First-principles data

MS-PBEl predicts that CaY2O2 (I4/mmm) (remark: doubtful: it includes the strain energy of another functional's geometry) has an energy of formation of -2.3 eV per atom.
r²SCAN-L predicts that a neutral Mo vacancy (site 1 of 3) in TaWMo6 (P4/mmm) (32-atom cell, from the pure elements) (remark: doubtful: it includes the strain energy of another functional's geometry) has a defect formation energy of 3.7 eV.